When an S atom (bonded to 3 Mo at 2.35 to 2.36 Å; 3.1 Å from the defect's centre; 1.5 Å into the monolayer MoS2 from the other interface) at an S vacancy (charge +1; spin moment 1 μB; 1.6 Å into the monolayer MoS2 from the interface) in a stack of single-layer MoS₂ with an amorphous Al₂O₃ overlayer is calculated with HSE06 ΔSCF on HSE06+D3(BJ) geometries (remark: atoms' shifts narrowly missed their lab check; one small model of the interface; the mean of any spin-split line; includes a move of the unpaired electrons, which photoemission may not show), the core-level S 2p binding-energy shift (relative to the same atom without the defect) is 0.35 eV.